Q: What does r2SCAN+rVV10 give for a substitutional Ge impurity at the P site (Ge<sub>P</sub>) (site 1 of 4) in Cu<sub>4</sub>SnP<sub>10</sub> in No. 160 (substituted fraction x = 1/20) (remark: doubtful: it includes the strain energy of another functional's geometry)?
A: The substitution energy is 1.3 eV.

Task: estimate the PBE result for a substitutional Ga impurity at the Al site (Ga<sub>Al</sub>) in CoAl<sub>3</sub> in No. 221 (substituted fraction x = 1/24) (remark: doubtful: it includes the strain energy of another functional's geometry).
Answer: substitution energy 0.3 eV

Q: What does r2SCAN+rVV10 give for Zn substituting for Al in AgSb2AlTe5 in P3m1 (1 in 4)?
A: The substitution energy is 0.1 eV.

Q: What does PBE give for a substitutional Al impurity at the Sn site (Al<sub>Sn</sub>) in rock salt SnTe (substituted fraction x = 1/16) (remark: doubtful)?
A: The substitution energy is 0.3 eV.

Q: What does PET-MAD-S 1.6 (machine-learned potential) give for a substitutional As impurity at the Se site (As<sub>Se</sub>) in Sn<sub>2</sub>CdSeTe<sub>2</sub> in No. 156 (substituted fraction x = 1/4)?
A: The substitution energy is 1.0 eV.

Q: What does PBE+D3(BJ) give for a substitutional Bi dopant (Bi<sub>Se</sub>) in Se in No. 152 (substituted fraction x = 1/27)?
A: The substitution energy is 0.0 eV.

Task: estimate the SevenNet-0 (machine-learned potential) result for a substitutional Al impurity at the Ge site (Al<sub>Ge</sub>) in PdNiGeSi in No. 31 (substituted fraction x = 1/8) (remark: doubtful: it relaxed to a cell whose proportions differ from the given one's by over 8%).
Answer: substitution energy -0.6 eV

Q: What does PET-OMat-S (machine-learned potential) give for a substitutional Zr impurity at the Ti site (Zr<sub>Ti</sub>) (site 1 of 2) in TiSi<sub>2</sub>C<sub>3</sub> in No. 156 (substituted fraction x = 1/8)?
A: The substitution energy is 0.6 eV.

Q: What does PET-OMat-S (machine-learned potential) give for a substitutional Ag impurity at the Na site (Ag<sub>Na</sub>) in NaMo<sub>3</sub>S<sub>3</sub> in No. 176 (substituted fraction x = 1/4)?
A: The substitution energy is 2.4 eV.

Task: estimate the SevenNet-l3i5 (machine-learned potential) result for a substitutional H impurity at the O site (H<sub>O</sub>) (3-fold site) in baddeleyite-type HfO<sub>2</sub> (substituted fraction x = 1/16).
Answer: substitution energy 5.5 eV

Task: estimate the PBEsol result for Ta substituting for Ti (site 3 of 3) in VTi3Si4 in Pmmm (1 in 12).
Answer: substitution energy 0.7 eV

Task: estimate the WC result for a substitutional Sn impurity at the Bi site (Sn<sub>Bi</sub>) (site 2 of 3) in PtBi<sub>2</sub> in No. 157 (substituted fraction x = 1/18) (remark: doubtful: it includes the strain energy of another functional's geometry).
Answer: substitution energy -0.2 eV

Q: What does WC give for a substitutional W impurity at the Nb site (W<sub>Nb</sub>) in MnNbO<sub>4</sub> in No. 65 (substituted fraction x = 1/6) (remark: doubtful: it includes the strain energy of another functional's geometry)?
A: The substitution energy is 2.0 eV.

Q: What does r²SCAN give for a substitutional Sb impurity at the Zr site (Sb<sub>Zr</sub>) in ordered Hf<sub>0.25</sub>Ti<sub>0.25</sub>Zr<sub>0.5</sub>O<sub>2</sub> in No. 21 (substituted fraction x = 1/6)?
A: The substitution energy is 7.9 eV.

Q: What does MS2 give for a substitutional Se impurity at the P site (Se<sub>P</sub>) (site 2 of 2) in Na<sub>3</sub>BP<sub>2</sub> in No. 14 (substituted fraction x = 1/8) (remark: doubtful: it includes the strain energy of another functional's geometry)?
A: The substitution energy is 0.6 eV.

Task: estimate the PBE+D3(BJ) result for a substitutional P impurity at the S site (P<sub>S</sub>) (site 2 of 2) in WSeS in No. 187 (substituted fraction x = 1/12).
Answer: substitution energy 1.8 eV

Task: estimate the r²SCAN result for a substitutional Pb impurity at the Ag site (Pb<sub>Ag</sub>) (site 2 of 3) in Ag<sub>5</sub>In<sub>3</sub> in No. 164 (substituted fraction x = 1/20) (remark: doubtful).
Answer: substitution energy 0.2 eV

Q: What does PBEsol give for a substitutional Cu impurity at the Ag site (Cu<sub>Ag</sub>) in L12 AgAu<sub>3</sub> in No. 221 (substituted fraction x = 1/8)?
A: The substitution energy is 0.1 eV.

Q: What does PBEsol give for Ge substituting for Si (10-fold site) in RuPdSi4 in R-3m (1 in 16) (remark: doubtful: it includes the strain energy of another functional's geometry)?
A: The substitution energy is 0.5 eV.

Q: What does LDA give for Br substituting for S in TiMoS2Te2 in P-6m2 (1 in 8) (remark: doubtful: it includes the strain energy of another functional's geometry)?
A: The substitution energy is 1.2 eV.

Task: estimate the vdW-DF result for a substitutional Sb impurity at the Te site (Sb<sub>Te</sub>) in ordered SnS<sub>1.5</sub>Te<sub>0.5</sub> in No. 156 (substituted fraction x = 1/4) (remark: doubtful: it includes the strain energy of another functional's geometry).
Answer: substitution energy -0.3 eV

Task: estimate the PBE+D3(BJ) result for Zn substituting for Sb in BiSbTe3 in R3m (1 in 7).
Answer: substitution energy 0.3 eV

Task: estimate the LDA result for a substitutional Pb impurity at the Al site (Pb<sub>Al</sub>) (6-fold site) in Al<sub>2</sub>O<sub>3</sub> in No. 160 (substituted fraction x = 1/14) (remark: doubtful: it includes the strain energy of another functional's geometry).
Answer: substitution energy 6.4 eV

Q: What does PET-MAD-S 1.6 (machine-learned potential) give for a substitutional Al impurity at the Sn site (Al<sub>Sn</sub>) in BeSnAs<sub>2</sub> in No. 160 (substituted fraction x = 1/7)?
A: The substitution energy is -0.8 eV.

Task: estimate the PBEsol result for a substitutional Pb impurity at the In site (Pb<sub>In</sub>) in InScGaAlO<sub>6</sub> in No. 146 (substituted fraction x = 1/4).
Answer: substitution energy 2.4 eV

Q: What does PBE give for a substitutional I impurity at the Se site (I<sub>Se</sub>) in ordered SnS<sub>1.25</sub>Se<sub>0.5</sub>Te<sub>0.25</sub> in No. 8 (substituted fraction x = 1/4)?
A: The substitution energy is -0.1 eV.

Task: estimate the r²SCAN result for a substitutional Au impurity at the Mg site (Au<sub>Mg</sub>) in MgY<sub>2</sub>C<sub>2</sub> in No. 187 (substituted fraction x = 1/7) (remark: doubtful: it includes the strain energy of another functional's geometry).
Answer: substitution energy 0.8 eV

Q: What does PW91 give for a substitutional Sb impurity at the Si site (Sb<sub>Si</sub>) (next to 3 Ge and 1 Si) in ordered Ge<sub>0.7</sub>Si<sub>0.3</sub> in No. 8 (substituted fraction x = 1/9) (remark: doubtful: it includes the strain energy of another functional's geometry)?
A: The substitution energy is 0.9 eV.

Q: What does r²SCAN give for a substitutional N impurity at the O site (N<sub>O</sub>) (4-fold site) in ordered ZnSn<sub>0.5</sub>Ge<sub>0.5</sub>O<sub>3</sub> in No. 146 (substituted fraction x = 1/24) (remark: doubtful: it includes the strain energy of another functional's geometry)?
A: The substitution energy is 4.5 eV.

Q: What does PBEsol give for a substitutional Ni impurity at the Ti site (Ni<sub>Ti</sub>) in SrTiO<sub>3</sub> in No. 6 (substituted fraction x = 1/6)?
A: The substitution energy is 8.0 eV.

Q: What does PET-OMat-S+D3(BJ) (machine-learned potential) give for a substitutional Cr impurity at the Mo site (Cr<sub>Mo</sub>) in ordered W<sub>0.5</sub>Mo<sub>0.5</sub>S<sub>1.5</sub>Se<sub>0.5</sub> in No. 156 (substituted fraction x = 1/4)?
A: The substitution energy is 0.8 eV.

Task: estimate the MACE-MPA-0 (machine-learned potential) result for a substitutional Ta impurity at the Ti site (Ta<sub>Ti</sub>) (site 1 of 2) in ordered TiCoSb<sub>0.25</sub>As<sub>0.75</sub> in No. 215 (substituted fraction x = 1/8).
Answer: substitution energy 1.2 eV